DFT results

compound & case & theory & remark & mean static dielectric constant ε$_0$ & total (electronic + ionic) out-of-plane dielectric constant & ε$_s$ along a & zero-frequency dielectric constant for E ∥ b & static dielectric tensor component ε$_{cc}$ \\
\hline
GdScO$_3$ perovskite & (001) film at -2% biaxial strain, space group P21/m, pseudocubic axes a ≤ b, single domain at 0 K and fixed strain & r2SCAN+rVV10 with PBEsol's Born charges and ε∞ & not checked against measurements & 24.0 & 26.5 & 20.2 & 25.5 & 26.4 \\